DFT results

Formula & Symmetry & Case & Method & Result & experiment \\
\hline
C2H6Cl5TaTe & Cmc21 & - & rVV10 & lowest optical phonon at the zone centre (negative if imaginary) 17.82 cm⁻¹ & - \\
tetragonal Cs2GeCl5Br & I4mm & - & PET-OMAD-S (machine-learned potential) & lowest optical phonon at the zone centre (negative if imaginary) 46.66 cm⁻¹ & - \\
trigonal Co3NiAl4 & P3m1 & - & rVV10 & lowest optical phonon at the zone centre (negative if imaginary) 55.04 cm⁻¹ & - \\
monoclinic WMo2IrO8 & P2/m & - & PET-MAD-S 1.6 (machine-learned potential) & lowest optical phonon at the zone centre (negative if imaginary) 100.6 cm⁻¹ & - \\
tetragonal ordered Hf0.5Zr0.5TiNiRu & P-4m2 & - & r2SCAN & lowest optical phonon at the zone centre (negative if imaginary) 68.41 cm⁻¹ & - \\
rhombohedral Cu3NbSe3Te & R3m & - & PBEsol & lowest optical phonon at the zone centre (negative if imaginary) 72.19 cm⁻¹; onset of strong absorption (10 per μm) 1.936 eV; reflectance at 589 nm 42.02 %; refractive index at 589 nm 4.453; extinction coefficient at 589 nm 0.993; refractive index at 193 nm 1.847 & - \\
cubic PbHfSe3 & Pm-3m & - & SevenNet-0 (machine-learned potential) & lowest optical phonon at the zone centre (negative if imaginary) -65.23 cm⁻¹ & - \\
orthorhombic AlGaS2Se & Cmc21 & - & MACE-MPA-0+D3(BJ) (machine-learned potential) & lowest optical phonon at the zone centre (negative if imaginary) 52.73 cm⁻¹ & - \\
tetragonal BaFe2SnO6 & P4/mmm & - & rigid-ion Morse (force field) & lowest optical phonon at the zone centre (negative if imaginary) -163.3 cm⁻¹ & - \\
Hf2Pb2C & R-3m & - & PET-MAD-S 1.6 (machine-learned potential) & lowest optical phonon at the zone centre (negative if imaginary) 17.18 cm⁻¹ & - \\
triclinic ordered Zn0.5Cd0.5Sb4 & P-1 & - & PET-MAD-S 1.6 (machine-learned potential) & lowest optical phonon at the zone centre (negative if imaginary) 18.44 cm⁻¹ & - \\
PdAuCu3In & P3m1 & - & PET-OMat-S (machine-learned potential) & lowest optical phonon at the zone centre (negative if imaginary) 59.12 cm⁻¹ & - \\
trigonal HfSn2S2Se4 & P3m1 & - & rev-vdW-DF2 & lowest optical phonon at the zone centre (negative if imaginary) 19.72 cm⁻¹ & - \\
rutile-type ZrO2 & - & - & PBEsol & lowest optical phonon at the zone centre (negative if imaginary) 114.6 cm⁻¹; mean electronic relative permittivity 5.150; long-wavelength refractive index (mean over directions) 2.269; birefringence (extraordinary less ordinary index) 0.140 & ZrO2 (baddeleyite, P21/c): size of the birefringence = 0.07 (greatest minus least index); ZrO2 (phase not stated): electronic permittivity = 4.8 (from refractive index squared), refractive index = 2.2 (mean index) \\
orthorhombic RuPd4PtSi3 & Amm2 & - & r2SCAN & lowest optical phonon at the zone centre (negative if imaginary) 65.89 cm⁻¹ & - \\
Ba3RuSb2O6 & P-3m1 & - & CHGNet 0.3.0 (machine-learned potential) & lowest optical phonon at the zone centre (negative if imaginary) -131.2 cm⁻¹ & - \\
trigonal Li3YAs2 & P-3m1 & - & SevenNet-l3i5 (machine-learned potential) & lowest optical phonon at the zone centre (negative if imaginary) 109.9 cm⁻¹ & - \\
hexagonal SrCd3Al2 & P6/mmm & - & HSE06 & lowest optical phonon at the zone centre (negative if imaginary) 42.52 cm⁻¹ & - \\
CoPt5Zn4 & P4/mmm & - & rVV10 & lowest optical phonon at the zone centre (negative if imaginary) 37.31 cm⁻¹ & - \\
orthorhombic Na2H11PO8 & Pmn21 & +3% uniaxial strain along [100] & rVV10 & lowest optical phonon at the zone centre (negative if imaginary) 56.48 cm⁻¹ & - \\
tetragonal Cr5Au3 & P4/mmm & - & MACE-MPA-0 (machine-learned potential) & lowest optical phonon at the zone centre (negative if imaginary) 56.07 cm⁻¹ & - \\
Ta4Co & Ibam & - & MACE-MPA-0 (machine-learned potential) & lowest optical phonon at the zone centre (negative if imaginary) -37.53 cm⁻¹ & - \\
tetragonal MgZn2O3 & I-4m2 & +1% biaxial strain in the (110) plane & PBEsol & lowest optical phonon at the zone centre (negative if imaginary) 114.7 cm⁻¹; mean electronic relative permittivity 4.235; long-wavelength refractive index (mean over directions) 2.058 & - \\
orthorhombic ordered PbGe0.4Sn0.6 & Imm2 & - & PET-MAD-S 1.6 (machine-learned potential) & lowest optical phonon at the zone centre (negative if imaginary) 10.76 cm⁻¹ & - \\